First-principles data

At the HSE06 level, NdPuZn2Sb2O2 (P4mm) (remark: 4f levels left out) shows a computed minimum vertical gap between the valence and conduction bands of 0.74 eV.

According to r2SCAN+rVV10, C15H15N5O3Zn (P-1) has an electron density-of-states effective mass of 9.9 m0, a conduction-band effective DOS at 300 K of 7.9e+20 per cm³, a ΔE to next CB of 0.06 eV, a hole effective mass mh* of 25 m0, a m*_DOS,h of 11 m0 and an effective valence band density of states (300 K) of 9.1e+20 per cm³.